Calculated properties

one N atom replacing one O atom in amorphous Ga-Zn oxide (Ga:Zn atomic ratio 2:1), replacing O at a site with unrelaxed neighbours Ga at 1.94 Å, Zn at 1.97 Å, Zn at 1.98 Å, Ga at 2.13 Å, Fermi level set at the CBM, relative to ½N2 and ½O2 reservoirs / HSE06 (relaxed in HSE06) (remark: a learned potential made the glass; not checked against measurements, and a related check on crystals missed; one site in one model; includes a lasting rearrangement of the glass) / formation energy (charge +1): 6.11 eV
CuAu-I ordered InGaAs2 [No. 115], Zn_Ga-Si_Ga associate, In and Ga in alternate (001) planes (the real alloy is mostly random), charge 0, Cs symmetry, local vibrational mode: the highest of 3 / r²SCAN / share of the mode's kinetic energy (on the defect's Si): 0.83 / share of the mode's kinetic energy (on an As 2.38 Å from the defect's Si): 0.10 / share of the mode's kinetic energy (on an As 2.41 Å from the defect's Si): 0.04 / angle of the motion from the c axis (for the defect's Si): 77 degrees